Calculated properties

zinc-blende SiGe in F-43m, interstitial B, an ordered alloy, net spin 1 μB at charge 0 and 0 μB at charge -1, in a metastable form at charge -1
functional: HSE06
remark: one charge is never the lowest (negative U)
trap level E<sub>t</sub> − E<sub>v</sub> (0/−): 0.91 eV
trap depth E<sub>c</sub> − E<sub>t</sub> (0/−): 0.18 eV

surface reaction AlH(CH<sub>3</sub>)<sub>2</sub>I(ads) + TaI<sub>4</sub>(ads) → Ta(CH<sub>3</sub>)I<sub>4</sub>(ads) + AlH(CH<sub>3</sub>)I(ads) on Al-terminated Al<sub>3</sub>Ta(110)
functional: optB88-vdW//rev-vdW-DF2
remark: this method puts whole depositions too far uphill
energy of reaction with all species adsorbed separately: 0.73 eV